First-principles data

With PBE+U, we obtain for NiSb2F12 (space group I-42d) a magnetic moment of 0.13 μB/atom.